First-principles data

Within DFT-HSE06, ZnPt2ScSr (I-4m2, no. 119) (remark: doubtful: it includes the strain energy of another functional's geometry) is found to have a ΔHf of -0.97 eV per atom. Within DFT-PBEsol, La_Ta (6-fold site) in AlTa4C3 MAX phase (with 12.5% lanthanum) is found to have a mean density of states in a window of roughly ±0.4 eV centred on EF of 0.278 states/eV per atom. Within DFT-r2SCAN, Hg_Al in ordered In0.5Ga0.25Al0.25P (I-42m, no. 121) (site fraction 1/4) is found to have an a-axis lattice constant of 5.672 Å, a c-axis length of 11.52 Å, a ⟨d⟩ from the doped site to its 4 NNs of 2.536 Å and an atomic volume change ΔΩ/Ω0 of 1.222 %. Br substituting for Se (site 2 of 2) in ScInSe2 (R3m) (1 in 14) was studied in DFT-HSE06, where its theoretical widest band gap in the vicinity of the Fermi level equals 1.155 eV and its theoretical highest occupied to lowest unoccupied eigenvalue gap equals 0.000 eV.